First-principles data

Lu₆PtGe₂Si₈ (Pmm2, No. 25), compare: mixture by PBEsol against the same mixture relaxed again → energy in PBEsol above the mixture of its competing phases 20 meV per atom
Rb3Nb8O12 (I4/mmm), (001) surface by DFT-PBEsol → surface energy 0.15 J/m²
Fe6CuAlC (F-43m), (100) surface by DFT-r2SCAN → surface energy 2.06 J/m²
KTlSn₂O₃ (P2₁3, No. 198) by DFT-r2SCAN → theoretical band gap 1.41 eV
scheelite-type RbReO₄, (1 2 3)-oriented surface by r2SCAN+rVV10 → surface energy 0.34 J/m²
SiB₂O₅ (Pna2₁, No. 33) by DFT-r2SCAN → shear modulus 20 GPa, Young's modulus 43 GPa
scheelite-type ZrGeO₄ by G0W0 from r2SCAN (with r2SCAN's spin-orbit coupling added) → theoretical least direct gap by G0W0 with spin-orbit coupling 6.48 eV, theoretical excess of the least direct gap over the band gap by G0W0 with spin-orbit coupling 0.16 eV
Ni₃Pt₇B (P3m1, No. 156), (0001)-oriented surface by DFT-r2SCAN → adsorption energy of H2O by r2SCAN -0.27 eV, adsorption energy of NH3 by r2SCAN -0.57 eV, adsorption energy of H2O less that of NH3 by r2SCAN 0.30 eV
TlScZr₂Se₆ (P3̄1m, No. 162) by DFT-HSE06 → theoretical least direct gap 2.09 eV, theoretical band gap with spin-orbit coupling 1.17 eV
Gd₂IrO₆ (P2₁2₁2₁, No. 19) by DFT-r2SCAN → largest atomic moment 6.86 μB, magnetisation 0.00 T, lead of parallel spins over the best other order -17 meV per magnetic atom
ordered Mg₀.₅Zn₀.₅Te (P4̄m2, No. 115) by HSEsol → net magnetic moment 0.00 μB per atom
Hf3PbB (Pm-3m) by DFT-r2SCAN → mean surface energy of the equilibrium shape 1.70 J/m², share of the equilibrium shape on its main form of face 54 %, flatness of the equilibrium shape 1, elongation of the equilibrium shape 1, sphericity of the equilibrium shape 0.93, formation energy of a 5 nm particle -0.051 eV per atom
BaIrF₆ (R3̄, No. 148) by DFT-HSE06 (remark: the magnetic order is undecided) → largest atomic moment 0.53 μB, magnetisation 0.10 T, lead of parallel spins over the best other order 0.0 meV per magnetic atom
Sr₇Ru₁₂O₃₆(O₂)₂ (P1, No. 1) by DFT-HSE06 → theoretical least direct gap 1.85 eV
Mg2WMo5S8 (P1) by r2SCAN+rVV10 → net magnetic moment 0.00 μB per atom
BO (R3̄m, No. 166) by rev-vdW-DF2 → volume 12.8 Å³ per atom